Simulation summary

Compound; Space group; System; Theory; Remark; Result
[Cr(NH₃)₂(H₂O)₄]3+ cation in aqueous media; -; oct., spin mult. 4; ωB97M-V/SMD//B3LYP-D4 with no outer waters; -; "HOMO level -12.146 eV; LUMO energy level (E_LUMO, potentially a diffuse state) -0.262 eV; continuum solvation energy -1923.1 kJ/mol; magnitude of the dipole moment with the center of mass as origin 3.20 D"
NiSi; Pnma; interstitial N, most stable site, N next to 2 Si and 3 Ni, N taken from N2 gas; r2SCAN meta-GGA; not checked against measurements; "E_sol (no ZPE) 1.86 eV; solution energy E_sol including zero-point energy 1.89 eV"
InGaZnO4; P2/m; Si on Ga's site next to a vacancy of Zn, Ga and Zn ordered in rows, charge 0, spin 1/2, about C1 symmetry, nucleus: O with 2 Ga at 1.87 to 2.18 Å and 2 Zn at 2.01 to 2.03 Å, 2.54 Å from the atom with the most spin; PBEsol on HSE06 geometries; this charge is never the stable one; "isotropic ¹⁷O hyperfine constant A_iso -4.43 MHz; anisotropic ¹⁷O hyperfine coupling constant b (A∥ = a + 2b) -15.8 MHz; CQ(¹⁷O) -2.64 MHz; local spin population from Voronoi analysis 0.095 electrons"
alpha-quartz SiO2; P3221; vacancy of Si next to interstitial H, charge -1, atom: Si with 4 O at 1.56 to 1.66 Å, 2.8 Å from the defect; PBEsol ΔSCF on r2SCAN geometries; "such values missed their lab check; the frozen core may make Si's shifts 10 to 20% too large"; Si 2p core-level shift (CLS) referenced to the ideal bulk crystal -2.00 eV